{"compound": "PbVO2", "space_group": "R-3m", "system": "+3% uniaxial strain along [1-100]", "method": "DFT-LDA", "net spin moment [μB/atom]": 0.43}
{"compound": "FeBe3", "space_group": "P4/mmm", "system": "+0.8% uniaxial strain along [110]", "method": "r²SCAN", "remark": "not the ground state", "net spin moment [μB/atom]": 0.00}
{"compound": "MnTe2 (manganese ditelluride)", "space_group": "P-3m1", "method": "BEEF-vdW", "net spin moment [μB/atom]": 1.04}
{"compound": "Co5Fe", "space_group": "P-62m", "method": "TASK", "net spin moment [μB/atom]": 1.92}